Computed values

| compound | system | method | site spin magnetisation (Voronoi-cell integration) [electrons] |
|---|---|---|---|
| cassiterite (tin dioxide) | In replacing Sn next to Sb replacing Sn, charge +1, spin 1/2, about Cs symmetry, nucleus: Sn with 6 O at 2.05 to 2.08 Å, 4.77 Å from the atom with the most spin, mean of 2 alike | PBEsol on HSE06 geometries | -0.001 |
| 4H-silicon carbide | Cl replacing C next to Ti replacing Si, 4H polytype, charge +2, spin 1/2, on the quasi-cubic site of C and the quasi-cubic site of Si, about Cs symmetry, nucleus: Si with 4 C at 1.82 to 1.91 Å, 3.23 Å from the atom with the most spin, mean of 2 alike | r²SCAN on HSE06 geometries | 0.006 |